When Nowotny–Juza LiMgAs (+1.5% [001] uniaxial strain, lateral dimensions fixed) is calculated with GW (G0W0@PBE), the calculated VBM–CBM gap is 2.0 eV.
When tetragonal CaMgHf2P4 (space group P4/mmm, tetragonal) is calculated with MACE-MPA-0 (machine-learned potential) (remark: without LO-TO splitting), the highest optical phonon frequency at Γ is 386 cm⁻¹.